DFT results

crystal & space group & functional & frequency of the highest phonon mode [1/cm] & average phonon frequency [1/cm] & Θ$_D$ from the first moment of the phonon DOS [K] & max. phononic bandgap width [1/cm] & E$_{ZPE}$ [meV atom⁻¹] & specific heat at constant volume at 298 K [J/(g K)] \\
\hline
monoclinic GePdS$_3$ & C2/m & r2SCAN+rVV10 & 431 & 236 & 453 & 54 & 43.9 & 0.398 \\